HSE run on monoclinic Sn2Ge3C (space group Cm) finished: computed E_gap = 0.00 eV
DFT-LDA run on trigonal Zr2PtS6 (space group P-3m1), under uniaxial strain of +3% in the [1-100] direction finished: computed E_gap = 0.53 eV